{"compound": "ZnCuPtMg", "space_group": "I-4m2", "method": "DFT-r2SCAN", "states at Fermi level with spin-orbit coupling [per eV per atom]": 0.31, "cohesive energy with spin-orbit coupling [eV/atom]": 3.50}
{"compound": "Cu₂Pd₈Te", "space_group": "C2/m", "method": "DFT-r2SCAN", "states at Fermi level with spin-orbit coupling [per eV per atom]": 0.51}
{"compound": "Rh₂HfEu", "space_group": "P4/mmm", "method": "DFT-r2SCAN", "states at Fermi level with spin-orbit coupling [per eV per atom]": 0.74}
{"compound": "ZnCuZrHf", "space_group": "F-43m", "method": "DFT-r2SCAN", "states at Fermi level with spin-orbit coupling [per eV per atom]": 0.81, "cohesive energy with spin-orbit coupling [eV/atom]": 4.41}
{"compound": "PtV", "space_group": "P4/mmm", "method": "DFT-r2SCAN", "states at Fermi level with spin-orbit coupling [per eV per atom]": 0.64, "cohesive energy with spin-orbit coupling [eV/atom]": 5.52}
{"compound": "NH₄ReCl₆", "space_group": "C2/c", "method": "r2SCAN+rVV10", "states at Fermi level with spin-orbit coupling [per eV per atom]": 0.32}
{"compound": "ordered YSb₀.₈P₀.₂", "space_group": "I4/mmm", "method": "r2SCAN+rVV10", "states at Fermi level with spin-orbit coupling [per eV per atom]": 0.12}
{"compound": "Cr₄GaCuTe₈", "space_group": "F-43m", "method": "r2SCAN+rVV10", "states at Fermi level with spin-orbit coupling [per eV per atom]": 0.11}
{"compound": "AuSe", "space_group": "C2/c", "method": "DFT-r2SCAN", "states at Fermi level with spin-orbit coupling [per eV per atom]": 0.26}
{"compound": "AgPt₂Y", "space_group": "P4/mmm", "method": "DFT-r2SCAN", "states at Fermi level with spin-orbit coupling [per eV per atom]": 0.15}
{"compound": "MoTa₂Se₂S₄", "space_group": "P3m1", "method": "r2SCAN+rVV10", "states at Fermi level with spin-orbit coupling [per eV per atom]": 0.43}
{"compound": "AgCs₂I", "space_group": "Cmcm", "method": "r2SCAN+rVV10", "states at Fermi level with spin-orbit coupling [per eV per atom]": 0.11}
{"compound": "Sn₅Co₃Ge", "space_group": "C2/m", "method": "DFT-r2SCAN", "states at Fermi level with spin-orbit coupling [per eV per atom]": 0.26}
{"compound": "ordered Zr₂CTe₀.₅Se₀.₅", "space_group": "P-6m2", "method": "DFT-r2SCAN", "states at Fermi level with spin-orbit coupling [per eV per atom]": 0.20}
{"compound": "Pt₂PdSrSi₂", "space_group": "P-3m1", "method": "DFT-r2SCAN", "states at Fermi level with spin-orbit coupling [per eV per atom]": 0.43}
{"compound": "IrZr₆As₂", "space_group": "P-62m", "method": "DFT-r2SCAN", "states at Fermi level with spin-orbit coupling [per eV per atom]": 0.78}